Calculated properties

| formula | space group | system | functional | calculated smallest direct gap [eV] |
|---|---|---|---|---|
| rhombohedral ordered Hg$_{0.4}$Zn$_{0.6}$Se$_{0.4}$Te$_{0.6}$(11-20) | R3m | 6.5 Å thick film | HISS | 2.185 |